First-principles data

[PBEsol on HSE06 geometries] baddeleyite-type HfO₂, N interstitial adjacent to the N interstitial, charge -1, spin 1/2, about Ci symmetry, nucleus: Hf with 7 O at 2.09 to 2.35 Å and 2 N at 2.12 to 2.82 Å, 2.12 Å from the atom with the most spin, mean of 2 alike (remark: hardly checked against measurements for such a metal; the orbital term is left out, and may be large; the isotropic part lacks core polarization): isotropic ¹⁷⁷Hf hyperfine coupling a = 101 MHz, axial ¹⁷⁷Hf hyperfine coupling b (A∥ = a + 2b) = 11.2 MHz